Computed values

HfSiO4 (space group I41/amd), La on Hf's site, charge 0, spin 1/2, about C1 symmetry, nucleus: Si with 4 O at 1.61 to 1.66 Å, 2.85 Å from the atom with the most spin by hybrid DFT (HSE06) (remark: the defect's images may have set the spin's place) → net spin on the atom (in its Voronoi cell) -0.004 electrons, net s spin on the atom (in its PAW sphere) -0.001 electrons, net p spin on the atom (in its PAW sphere) -0.003 electrons
indium zinc oxide (amorphous, 5 In per 1 Zn), O atom (neighbours In at 2.11 Å (which has 5 O), In at 2.25 Å (6 O), In at 2.30 Å (5 O), In at 2.34 Å (6 O); 2.25 Å from the defect) at an O vacancy (charge +2; the missing O was bonded to 4 In; nearest metals In at 2.3 Å, In at 2.7 Å, In at 2.7 Å, In at 2.8 Å and In at 3.4 Å), 1 eV smearing, energy calibration from the experimental ZnO peak position by r²SCAN with a full core hole (remark: such values missed their lab check; a learned potential made the glass) → onset of the O K-edge absorption (where the cross-section reaches 0.25 Mb) 531.52 eV, centroid of the O K-edge absorption (over 528 to 548 eV) 537.60 eV, peak energy of the O K-edge absorption (1st of 2 peaks) 533.0 eV, peak energy of the O K-edge absorption (2nd of 2 peaks) 536.9 eV
zincblende gallium arsenide, Ta_i, charge +2, spin 3/2, about Td symmetry, nucleus: Ga with 4 As at 2.45 to 2.46 Å, 8.39 Å from the atom with the most spin, mean of 24 alike by PBEsol on HSE06 geometries → net spin on the atom (in its Voronoi cell) 0.002 electrons
hydroxylated anatase TiO2(001) surface (4.7 terminal OH/nm²), N atom (in C6H16N2Ti; bonded to 2 C and Ti; one of 2 alike) of the adsorbed product of the step O-H* + O-Ti(NEtMe)3* → (O)2Ti(NEtMe)2* + HNEtMe (earlier: Ti(NEtMe)4 binds at O-H and loses NEtMe as HNEtMe), 0.78 nm⁻² coverage by r²SCAN ΔSCF on r²SCAN+rVV10 geometries (remark: its lab check passed, but had no case like this; the real surface's full reconstruction is left out; the product may have lower forms) → core-level N 1s binding energy (from the vacuum level of the adsorbate-free surface, calibrated to one measured line) 403.09 eV
a-InGaZnO (In:Ga:Zn = 1:3:2), Ga atom (neighbours O at 1.85, 1.87, 1.92 and 1.97 Å; H at 1.75 Å; nearest metal Zn at 2.86 Å; 1.75 Å from the defect) at interstitial H (charge -1; as H on metal; nearest metals Ga at 1.8 Å, Zn at 1.8 Å, Zn at 2.8 Å, In at 2.9 Å and Ga at 3.1 Å) by r²SCAN ΔSCF (remark: not checked against measurements; a learned potential made the glass; usually not the lowest form at this charge; without the cell's charged background, about 0.2 eV higher per unit of positive charge) → core-level Ga 2p binding-energy shift (relative to its element's mean in the defect-free film) -0.46 eV
bare (0001)-oriented Ru, gain peak (mostly the antisymmetric deformation of CH3 bonded to N) in the infrared difference spectrum (after less before, reacting groups only, field normal to the surface, 20 cm-1 line width) of the step Ta(NMe2)5 → Ta(NMe2)4* + NMe2*, slab model with a cell area of 1.0 nm² by r²SCAN+rVV10 (remark: such values missed their lab check in r2SCAN+rVV10; the product may have lower forms) → harmonic wavenumber 1497 cm-1
pristine β-Si3N4(10-10), C atom (bonded to 3 H, and to Si of the surface) of intact adsorbed GaMe3, 0.76 nm⁻² coverage by r²SCAN+rVV10 (remark: partly dissociated, with a bond stretched by over 18%; at best metastable, as a reacted form is lower) → shortest bond length C-H 1.09 Å, longest bond length C-H 1.11 Å, bond length C-Si (to the surface) 1.91 Å, height above the adsorbate-free surface's top heavy atom 2.2 Å
monoclinic HfO2 (space group P21/c), S on O's site next to S on O's site, charge +1, spin 1/2, on the O site with 3 Hf at a mean 2.08 Å and the O site with 3 Hf at a mean 2.08 Å, about C1 symmetry by DD-PBE0 on HSE06 geometries (remark: this charge is never the stable one) → net spin on all the Hf atoms 0.09 electrons, net spin on all the O atoms 0.15 electrons, net spin on all the S atoms 0.76 electrons
bare Cu(111), F atom (bonded to Ta; F-Ta 1.84 Å) of intact adsorbed TaF5, coverage 1.14 per nm² by PBEsol ΔSCF on r²SCAN+rVV10 geometries (remark: not checked against measurements; a charge-transfer final state, so the main line may lie higher) → core-level F 1s binding-energy shift (relative to F bonded to Ta in gaseous TaF5, a mean over 5 such atoms, after adding the adsorbate-free surface's work function) -2.56 eV
a-Al2O3-coated a-InGaZnO4, Al atom (bonded to 4 O at 1.75 to 1.82 Å; 1.3 Å from the defect's centre; 0.1 Å into the amorphous InGaZnO4 from the interface) at an O vacancy with added 2 Cl (charge 0; 0.9 Å into the amorphous InGaZnO4 from the interface) in a stack by r²SCAN ΔSCF on HSE06 geometries (remark: atoms' shifts narrowly missed their lab check; one small model of the interface; includes a wider rearrangement of the stack; the frozen core made Al's shifts 12% off in test molecules) → core-level Al 2p binding-energy shift (relative to the same atom without the defect) 0.43 eV
ZnSe (F-43m) with Ga on 1.56% of the Zn sites (3.4×10²⁰ cm⁻³), periodic array of neutral dopants, at the undoped r2SCAN lattice, no spin-orbit coupling by LAK on r²SCAN geometries (remark: not checked against measurements; its carriers are neither clearly free nor bound; the conduction band edge is ill-defined) → shift on doping of the lowest level into which the conduction band edge splits (majority spin) -0.164 eV, spectral weight of the lowest level into which the conduction band edge splits (majority spin) 76 %, shift on doping of the second-lowest level into which the conduction band edge splits (majority spin) 0.347 eV, spectral weight of the second-lowest level into which the conduction band edge splits (majority spin) 24 %
additional F atom in a-W2C, single cell, highest saddle point on the lowest-barrier percolation path, W neighbors at 2.05, 2.05 and 2.06 Å, no ZPE correction by PBEsol on rescaled r²SCAN geometries (remark: not checked against measurements; an unconverged hop may be higher; for H in metallic glasses such barriers are mostly above the measured ones; a learned potential made the glass) → activation energy of permeation (per atom, from F2 gas) 1.04 eV
an adlayer of CO on Al/Ru-terminated RuAl(110), 1.01 nm² cell by r²SCAN+rVV10//rev-vdW-DF2 (remark: not checked against measurements; a forced packing, past saturation; the slab's lower magnetic state isn't used) → mean adsorption energy per adsorbate (negative if bound) (13.8 per nm²) -1.64 eV, mean adsorption energy per adsorbate (negative if bound) (15.8 per nm²) -1.26 eV
zincblende SiGe (space group F-43m), V_Ge-V_Ge, ordered-alloy cell, N↑ − N↓ equivalent to 1 μB with defect charge -1 and 0 μB with defect charge -2 by DFT (r2SCAN) (remark: the same atoms are lower as another defect; such energies were too low in their lab check) → vertical emission energy if radiative (electron capture at charge -1) 0.15 eV, vertical photoionization energy (electron release from charge -2) 0.38 eV, vertical emission energy if radiative (hole capture at charge -2) 0.39 eV, vertical photoionization energy (hole release from charge -1) 0.62 eV
titanium disilicide (space group Fddd), freestanding (010) thin film (t = 0.62 nm), shortest axis: a, longest axis: c, atomic layers: 9, termination: Si on both faces (cut 0.72 Å above the next Ti layer), top-face adsorbate: ordered N, coverage: 4.9 atoms/nm², temperature: 300 K, transport direction: [100] by RPBE on rescaled r²SCAN geometries (remark: not checked against measurements; partly reconstructed from the ideal cut) → ballistic conductance per width (Fermi level shifted by -0.2 eV) 2.67 G₀/nm, ballistic conductance per width (Fermi level shifted by -0.1 eV) 2.14 G₀/nm, ballistic conductance per width (Fermi level shifted by +0.1 eV) 2.62 G₀/nm, ballistic conductance per width (Fermi level shifted by +0.2 eV) 2.65 G₀/nm
amorphous In-Zn oxide (In:Zn = 2:1), O atom (of a hydroxyl; neighbours In at 2.08 Å (which has 5 O), In at 2.10 Å (5 O); H at 0.997 Å; 1.0 Å from the defect) at interstitial H (charge +1; as a hydroxyl; nearest metals Zn at 2.5 Å, In at 2.6 Å, In at 2.7 Å, In at 3.1 Å and Zn at 3.1 Å), 1 eV broadening, energy scale calibrated to ZnO's measured peak by r²SCAN with a full core hole (remark: not checked against measurements; a learned potential made the glass; includes a lasting rearrangement of the glass) → peak cross-section of the O K-edge absorption (1st of 2 peaks) 0.60 Mb, peak cross-section of the O K-edge absorption (2nd of 2 peaks) 1.31 Mb
HfS2 under HfSSe (Se-Hf-S from the bottom), AbC AcB-stacked bilayer, site order bottom to top, uppercase = anion, coherently strained layers by optB86b-vdW (remark: not checked against measurements; sensitive to the choice of valence shells) → interlayer spacing between the facing atomic planes 3.076 Å
TiTaN2 (space group I41/amd), migration of the Si interstitial, alloy with ordered site occupancies by PBEsol on r²SCAN geometries (remark: not checked against measurements) → energy of the true interstitial above the lowest form, where it takes a host atom's site 0.00 eV
cubic gallium phosphide, Si_P, spin magnetic moments of 1 and 0 μB in charge states 0 and -1, respectively by DD-r²SCAN (remark: from an extrapolated curve; such values missed their lab check) → relaxation energy (charge 0, from the geometry of charge -1) 0.07 eV, Huang Rhys factor (charge 0, from the geometry of charge -1) 3.0
epitaxial Al0.25Ga0.75N constrained to the in-plane lattice of its GaN(0001) substrate, Al atom (bonded to 3 N at 1.85 to 1.86 Å; 2.0 Å from the defect's centre; 3.5 Å into the Al0.25Ga0.75N from the interface at the N face (000-1) of GaN) at an N vacancy (charge +1; 4.1 Å into the Al0.25Ga0.75N from the interface at the N face (000-1) of GaN) in a stack by r²SCAN ΔSCF on HSE06 geometries (remark: atoms' shifts narrowly missed their lab check; one small model of the interface; the alloy is an ordered stand-in; the frozen core made Al's shifts 12% off in test molecules) → core-level Al 2p binding-energy shift (relative to the mean line inside the Al0.25Ga0.75N without the defect) 0.71 eV
hafnium nitride (space group Fm-3m), Si_N at the (111) CTB with a cation twin plane by DFT (r2SCAN) → Bader charge of Si (on the site nearest the fault plane) -1.76 e, distance from Si to its nearest atom (on the site nearest the fault plane) 2.411 Å, Bader charge of Si (far from the fault) -1.82 e, distance from Si to its nearest atom (far from the fault) 2.401 Å, relaxation volume (far from the fault) 13.6 Å³
a 6-layer stack of WSe2 in AbA BcB AbA BcB CaC BcB stacking, sites lettered from the bottom, anions in capitals by rev-vdW-DF2 (remark: not checked against measurements; sensitive to the choice of valence shells) → interlayer binding energy (per interface) 22.50 meV/Å²
fluorine incorporated in place of oxygen in an amorphous oxide of In, Ga and Zn in the atomic ratio 2:1:1, avg. over sites by HISS (remark: a learned potential made the glass; not checked against measurements; a lower hop is often missed; one hop doesn't show how mobile it is) → lowest single-hop barrier (charge +1, F moves to another place) 2.04 eV
C (space group Fd-3m), Al on C's site next to Be on C's site, in its lowest form at each charge by hybrid DFT (HSE06) → lowest principal value of the elastic dipole (positive if it expands the crystal) (charge 0) 9.0 eV, middle principal value of the elastic dipole (positive if it expands the crystal) (charge 0) 32.6 eV, highest principal value of the elastic dipole (positive if it expands the crystal) (charge 0) 41.4 eV
indium zinc oxide (amorphous, 1 In per 3 Zn), O atom (bonded to 1 In and 2 Zn; to 1 In and 3 Zn without the defect; 3.26 Å from the defect) at interstitial H (charge -1; as a hydroxyl; nearest metals Zn at 2.3 Å, Zn at 2.4 Å, Zn at 2.5 Å, Zn at 2.5 Å and Zn at 2.5 Å) by HSE06 on r²SCAN geometries (remark: such values missed their lab check; a learned potential made the glass; it may ionize in a larger cell; metals trap two of the electrons, and in HSE06 such forms are almost never as stable as charge +1) → quadrupole coupling C_Q of ¹⁷O 4.66 MHz
diamond cubic silicon (space group Fd-3m), C_i-Sb_Si, spin magnetic moments of 0 and 1 μB in charge states +1 and 0, respectively by DFT (r2SCAN) (remark: from an extrapolated curve; such barriers missed their lab check, and real ones can be far lower) → classical capture barrier from the configuration-coordinate curves (hole capture at charge 0) 0.10 eV
niobium nitride (space group P-6m2), Fe diffusion by exchange with a vacancy, N-site species + V_N pair, chemical-potential range cut off by elemental precipitation or spontaneous vacancies, stability against other compounds not imposed by RPBE on r²SCAN geometries (remark: the same calculation in r2SCAN missed its lab check; diffusion in real samples may be far faster) → activation energy of diffusion with equilibrium vacancies (Nb-rich) 2.98 eV, activation energy of diffusion with equilibrium vacancies (N-rich) 4.89 eV
Al substituting for Si near the SiO2/Al0.25Ga0.75N interfaces on both polar faces, 5.9 Å into the amorphous SiO2 from interface 1, the metal face, (0001), of Al0.25Ga0.75N against SiO2, at a site bonded to 4 O, Fermi level at the VBM of Al0.25Ga0.75N, against fcc Al and Si by DFT (r2SCAN) (remark: one site in one model; not checked against measurements) → formation energy (charge 0) 2.41 eV, formation energy (charge -1) 2.68 eV
dmap adsorbed on Al-terminated Ni2Al3(10-11), dmap: 1-dimethylamino-2-propoxide by optB88-vdW//rev-vdW-DF2 (remark: the same calculation in rev-vdW-DF2 missed its lab check) → formation energy (against CH4(g), H2O(g), NH3(g) and H2(g)) 1.68 eV
rutile tin dioxide, Mn_Sn, charge +1, spin 2, about C2v symmetry, nucleus: Sn with 6 O at 2.06 to 2.09 Å, 3.16 Å from the atom with the most spin, mean of 2 alike by r²SCAN on HSE06 geometries → net spin on the atom (in its Voronoi cell) 0.006 electrons
HfC (space group Fm-3m), dissolved Fe, rich limits set by the pure elements or spontaneous vacancies, ignoring other compounds by RPBE on r²SCAN geometries (remark: the same calculation in r2SCAN missed its lab check) → equilibrium activation energy of diffusion by C vacancies, from its most stable site (Hf-rich) 2.61 eV, equilibrium activation energy of diffusion by C vacancies, from its most stable site (C-rich) 5.97 eV
the aqueous cleavage of the Zr-O bond of Zr(OH)3-OZr(OH)3 (a cluster model of ZrO2) by F⁻, 3 further explicit waters, etchant at 1 mol/L, a path on which the metal first binds the new group by LC-ωPBE-D3(BJ)/SMD//B3LYP-D4 (remark: this method missed its lab check; the metal has fewer neighbors than in many solids, so may react far more easily than its film; the metal may hold too few waters; ωB97M-V's barriers on metals are below measured ones; forms with a further bridge, which can be much lower, were left out) → Gibbs energy barrier at 25 °C (largest rise from the reactants or any minimum reached first) 53.2 kJ/mol, log10 of the Eyring rate per bond in s⁻¹ (25 °C, 1 mol/L of etchant) 3.5